{"compound": "near-interface interstitial H atom in the Al2O3-on-GaN(0001) stack", "system": "depth 0.8 Å in GaN from interface 2 (N-polar (000-1) GaN/Al2O3), q = +1: bonded to 1 N, q = -1: bonded to 3 Al", "method": "DFT-r2SCAN", "remark": "one site in one model; one charge is only metastable; the H stays a proton, with its electrons on the stack's own atoms; the same calculation in HSE06 missed its lab check", "transition level above valence band of GaN (+1/0) [eV]": 3.83}